DFT results

crystal; symmetry; system; functional; lowest energy barrier for long-range migration of interstitial Ag [eV]
Hg₂CdTe₃; Cc, #9; ion: Ag, by: interstitial, directions: 1; r²SCAN+rVV10 (on a learned potential's structures, which DFT didn't relax again where its forces were small, with any size correction from that potential's own relaxations); 0.13